Simulation summary

With LDA on r2SCAN+rVV10 geometries, we obtain for an MFM capacitor at V = 0 (film: Pca21 Hf0.5Zr0.5O2 (001), both electrodes: IrO2 (100) with O termination) (8 cation planes thick, ordered alloy, rutile IrO2 strained to fit the film, abrupt single-domain model, polarization counted from cubic fluorite, with 1 O removed for each outermost cation at its top interface, polarized toward the top interface) (remark: not checked against measurements; some inner layers became tetragonal or distorted; an electrode reconstructed; the reference film became distorted at an interface; includes any change in the interface's reconstruction) an energy change from the stoichiometric interface (relative to O2 at 0 K, uncorrected) of 3.89 eV per O removed. Calculations on a shorted FeCAP made of (001)-oriented Pca21 ZrO2 and W(110) electrodes (8 cation planes thick, bcc W strained to fit the film, abrupt single-domain model, polarization counted from cubic fluorite, with 1 O removed for each outermost cation at its top interface, polarized toward the top interface) with r2SCAN+rVV10 (remark: not checked against measurements; includes any change in the interface's reconstruction) yield an energy change from the stoichiometric interface (relative to O2 at 0 K, uncorrected) of 4.82 eV per O removed. With LDA on r2SCAN+rVV10 geometries, we obtain for a shorted Hf0.5Zr0.5O2-based FeCAP (Pca21 phase, (111) orientation) with Rh(111) electrodes (6 cation planes thick, ordered alloy, fcc Rh strained to fit the film, abrupt single-domain model, polarization counted from cubic fluorite, with 1/2 O removed for each outermost cation at its top interface, polarized away from the top interface) (remark: not checked against measurements; includes any change in the interface's reconstruction) an energy change from the stoichiometric interface (relative to O2 at 0 K, uncorrected) of 3.50 eV per O removed.